Simulation summary

## In$_{6}$Al$_{3}$GaP$_{4}$As$_{6}$ in Pm
SCAN results
remark: doubtful: it includes the strain energy of another functional's geometry
excess enthalpy over a mechanical mixture of R3m In$_{3}$Ga$_{2}$P$_{2}$As$_{3}$ and R3m In$_{3}$Al$_{2}$P$_{2}$As$_{3}$: -2.585 meV per atom